triclinic Cd₃Hg₅O₈ [P1, #1], at 4 GPa | r²SCAN+D3(BJ) | distance from cadmium to the furthest atom in its first coordination sphere: 2.417 angstrom | change in cell volume: -4.084 %
SrCd6ZnAg3 [Amm2], at 4 GPa | DFT (r2SCAN) | distance from cadmium to the furthest atom in its first coordination sphere: 3.430 angstrom | change in cell volume: -5.581 %
monoclinic CdHgZn₆Te₈ [Cm, #8], +1.5% uniaxial strain along [010] | DFT (r2SCAN) | distance from cadmium to the furthest atom in its first coordination sphere: 2.820 angstrom | avg. transverse strain εT: -0.426 %
Sr9Cd4Bi9 [Pbam] | DFT (r2SCAN) | distance from cadmium to the furthest atom in its first coordination sphere: 3.791 angstrom
orthorhombic CdZn₄O₅ [Immm, #71], +4.5% uniaxial strain along [010] | DFT (r2SCAN) | distance from cadmium to the furthest atom in its first coordination sphere: 2.317 angstrom | avg. transverse strain εT: -1.391 %
monoclinic Cd₅HgO₆ [C2/m, #12], +0.8% biaxial strain in the (001) plane | DFT (r2SCAN) | distance from cadmium to the furthest atom in its first coordination sphere: 2.398 angstrom | out-of-plane strain ε⊥ for the (001) orientation: -0.897 %
monoclinic Mg₂Cd₃ZnS₆ [P2/m, #10], -2% uniaxial strain along [001] | DFT (r2SCAN) | distance from cadmium to the furthest atom in its first coordination sphere: 2.714 angstrom | avg. transverse strain εT: 0.354 %
orthorhombic Pd₂CdIn₅ [Amm2, #38], at 1 GPa | DFT (r2SCAN) | distance from cadmium to the furthest atom in its first coordination sphere: 2.875 angstrom | change in cell volume: -1.604 %
monoclinic H₂CdF₄ [C2/m, #12], at 5 GPa | DFT (PBEsol) | distance from cadmium to the furthest atom in its first coordination sphere: 2.318 angstrom | change in cell volume: -10.03 %
La4Co2ZnCd2 [Pm], +3% biaxial strain in the (001) plane | DFT (r2SCAN) | distance from cadmium to the furthest atom in its first coordination sphere: 3.556 angstrom | out-of-plane strain ε⊥ for the (001) orientation: -3.160 %
monoclinic AgCdGaTe₂Se [Cc, #9], +1.5% biaxial strain in the (100) plane | hybrid DFT (HSE06) | distance from cadmium to the furthest atom in its first coordination sphere: 2.911 angstrom | out-of-plane strain ε⊥ for the (100) orientation: -1.145 %
monoclinic Pb₃CdSeTe₃ [Cm, #8], +2% biaxial strain in the (001) plane | DFT (r2SCAN) | distance from cadmium to the furthest atom in its first coordination sphere: 3.735 angstrom | out-of-plane strain ε⊥ for the (001) orientation: -1.839 %
CsRbNa2Cd2O4 [C2], -2.4% biaxial strain in the (001) plane | DFT (r2SCAN) | distance from cadmium to the furthest atom in its first coordination sphere: 2.254 angstrom | out-of-plane strain ε⊥ for the (001) orientation: 2.817 %
monoclinic Cd₅SSeTe₃ [Cm, #8], +3% biaxial strain in the (001) plane | hybrid DFT (HSE06) | distance from cadmium to the furthest atom in its first coordination sphere: 2.880 angstrom | out-of-plane strain ε⊥ for the (001) orientation: -3.994 %
Au4Ag2Cd3 [C2/m], -1.6% biaxial strain in the (010) plane | DFT (r2SCAN) | distance from cadmium to the furthest atom in its first coordination sphere: 3.095 angstrom | out-of-plane strain ε⊥ for the (010) orientation: 2.445 %
orthorhombic Ca₂CdPBi [Cmc2₁, #36], -1.5% uniaxial strain along [100] | hybrid DFT (HSE06) | distance from cadmium to the furthest atom in its first coordination sphere: 2.852 angstrom | avg. transverse strain εT: 0.418 %
monoclinic Ag₂CdSiS₂Se₂ [C2, #5], -1.6% uniaxial strain along [010] | hybrid DFT (HSE06) | distance from cadmium to the furthest atom in its first coordination sphere: 2.667 angstrom | avg. transverse strain εT: 0.651 %
monoclinic LiCdInSe₃ [Cm, #8], +1% biaxial strain in the (010) plane | hybrid DFT (HSE06) | distance from cadmium to the furthest atom in its first coordination sphere: 2.718 angstrom | out-of-plane strain ε⊥ for the (010) orientation: -0.677 %
orthorhombic Cu₂CdGeS₂Te₂ [Fmm2, #42] | hybrid DFT (HSE06) | distance from cadmium to the furthest atom in its first coordination sphere: 2.786 angstrom
orthorhombic Cd₄MgHgSe₄Te₂ [Pmm2, #25], at 1.5 GPa | hybrid DFT (HSE06) | distance from cadmium to the furthest atom in its first coordination sphere: 2.785 angstrom | change in cell volume: -3.004 %
La2Cd2Ge [Cmcm] | DFT (r2SCAN) | distance from cadmium to the furthest atom in its first coordination sphere: 2.779 angstrom
Pd10CdGaAs2 [Pmmm] | DFT (r2SCAN) | distance from cadmium to the furthest atom in its first coordination sphere: 2.890 angstrom
orthorhombic CdHg₃MgSe₅ [Imm2, #44] | DFT (r2SCAN) | distance from cadmium to the furthest atom in its first coordination sphere: 2.658 angstrom
CdHgZn2Te4 [Cm], -1% biaxial strain in the (001) plane | DFT (r2SCAN) | distance from cadmium to the furthest atom in its first coordination sphere: 2.812 angstrom | out-of-plane strain ε⊥ for the (001) orientation: 1.074 %